First-principles data

compound; symmetry; method; mean Bader charge on strontium atoms [e]; mean Bader charge on palladium atoms [e]; mean Bader charge on platinum atoms [e]
Sr8Pd3Pt2; Cmmm; DFT (r2SCAN); 1.23; -1.75; -2.28